DFT results

| crystal | space group | system | functional | result |
|---|---|---|---|---|
| Ba4SbTe2Cl | I4/mmm | - | r2SCAN | computed maximum gap around the Fermi energy 0.907 eV; computed occupied-unoccupied gap 0.907 eV |
| Cu2Pd3W | P4/mmm | (110) slab, d_slab = 5.9 Å | r2SCAN+SOC | D(E) averaged from about 0.2 eV below to about 0.2 eV above EF 0.549 states/eV per atom |
| copper thiophosphate | Pmn21 | Te dopant on a Cu site (site 1 of 2), sublattice concentration 1/12 | HSE06 | computed maximum gap around the Fermi energy 1.050 eV; computed occupied-unoccupied gap 1.050 eV; net spin magnetization integrated over the cell 1 Bohr magnetons; largest atomic spin magnetic moment 0.477 Bohr magnetons |
| calcium gallate | Fd-3m | neutral vacancy on the Ca sublattice, 28 atoms per supercell, pure elements as reference | MACE-MPA-0 (machine-learned potential) | defect formation energy 7.8 eV |